Task: estimate the r2SCAN+D3(BJ) result for C10H10F6IN2P [C2/m] (-0.5% biaxial strain in the (100) plane) (remark: doubtful).
Answer: direction-averaged hole mass mh (harmonic mean) 1.678 mₑ

Q: What does r2SCAN give for LiNbCoAl [F-43m] (-2.4% uniaxial strain along [110])?
A: The median photon energy of the optical transitions is 2.349 eV, the E_strained − E_unstrained is 6.029 meV atom⁻¹ and the stress along the uniaxial loading direction (positive for tension) is -6.443 GPa.

Q: What does r2SCAN+D3(BJ) give for Ti2Sn3S2Se8 [P3m1]?
A: The D_calc is 5.287 g/cm3, the ⟨dNN⟩ is 2.613 Å, the length of lattice vector a is 3.698 Å, the unit cell dimension c is 30.44 Å and the mean distance d_avg of the 6 nearest atoms from the Ti site is 2.560 Å.

Task: estimate the SevenNet-0 (machine-learned potential) result for SrCd5Bi4 [P-3m1] (+1% uniaxial strain along [11-20], other dimensions held).
Answer: E_strained − E_unstrained 0.451 meV atom⁻¹ and stress along the uniaxial loading direction (positive for tension) 0.468 GPa